half-Heusler LiCdP (F-43m) was studied in HSEsol, where its calculated direct band gap equals 1.439 eV. Experimentally, it has a band gap of 1.3 eV (half-Heusler). Sb2O2S (P2_1/m, no. 11) was studied in MACE-MPA-0+D3(BJ) (machine-learned potential), where its cell volume per atom equals 20.1 Å³ per atom. Within DFT-PBEsol, Ga2Ag2CaSr (P-3m1, no. 164) is found to have a cell volume per atom of 23.1 Å³ per atom. Ca3GeO (Imma, no. 74) (+2.25% biaxial (001) strain at constant perpendicular cell length) was studied in DFT-PBEsol (remark: without LO-TO splitting), where its highest-frequency Γ mode without LO–TO splitting equals 359 cm-1. Within MACE-MPA-0 (machine-learned potential), GaCo2Ti3 (P4/mmm, no. 123) is found to have a lowest zone-center optical phonon frequency (negative if imaginary) of 67.72 cm-1. Within DFT-HSE06, InLi2I3 (P-4m2, no. 115) (at 4 GPa) is found to have a calculated band gap of 2.55 eV. Within DFT-r2SCAN, SnHg3ZnS5 (R3m) is found to have a formation energy per atom of -0.33 eV atom⁻¹. Within PET-MAD-S 1.6 (machine-learned potential), Bi2SnZnK2 (P3m1, no. 156) (remark: doubtful: the cell is unstable against strain in DFT) is found to have a c44 of 1.73 GPa and a Poisson's ratio (Voigt–Reuss–Hill average) of 0.349. CdSr2H6 (Fm-3m, no. 225) (fixed Ba2CdH6 cell) was studied in GW (G0W0@r2SCAN), where its calculated direct band gap equals 2.815 eV. half-Heusler BiNiY (F-43m, no. 216) (at 8 GPa) was studied in DFT (LDA), where its cell volume per atom equals 19.6 Å³ per atom. Within r2SCAN+rVV10, HfMoS2Te2 (P3m1) (remark: without LO-TO splitting) is found to have a highest-frequency Γ mode without LO–TO splitting of 380 cm-1. Within DFT-PBEsol, KNaTa2O6 (Fm-3m) (-1.5% biaxial strain in the (001) plane) is found to have a lowest zone-center optical phonon frequency (negative if imaginary) of -112.5 cm-1. Within PET-MAD-S 1.6 (machine-learned potential), ZnAuCsTe2 (Cmme, no. 67) is found to have a formation energy per atom of -0.72 eV atom⁻¹. Within DFT-r2SCAN, Ca2Pd2Ru2SiGe3 (C2) is found to have a calculated band gap of 0.00 eV. Within DFT-r2SCAN, SnCd2SiAs4 (I-42m, no. 121) is found to have a formation energy per atom of -0.16 eV atom⁻¹. HgSnS2 (R-3m, no. 166) was studied in N12, where its cell volume per atom equals 27.1 Å³ per atom.